Simulation summary

Formula, Symmetry, Case, Functional, Remark, Result
ZnGaInO4, P2/m, "Ag atom occupying a Ga lattice site (Ag_Ga), Ga/Zn row ordering, q = +1, S = 1/2, near-Cs symmetry", PBEsol on HSE06 geometries, -, total spin population on the Ag atoms 0.13 electrons; total spin population on the Ga atoms -0.01 electrons; total spin population on the In atoms 0.00 electrons; total spin population on the O atoms 0.79 electrons; total spin population on the Zn atoms 0.09 electrons
diamond cubic Si, Fd-3m, "Ag on Si's site next to interstitial H, charge -1, spin 1/2, about Cs symmetry", PBEsol on HSE06 geometries, not fully relaxed, total spin population on the Ag atoms 0.13 electrons; total spin population on the H atoms 0.02 electrons; total spin population on the Si atoms 0.85 electrons
alpha-quartz SiO2, -, "Ag atom occupying a Si lattice site (Ag_Si), charge state -2, total spin 1/2, approximate point group C2", r2SCAN on HSE06 geometries, -, total spin population on the Ag atoms 0.54 electrons; total spin population on the O atoms 0.45 electrons; total spin population on the Si atoms 0.01 electrons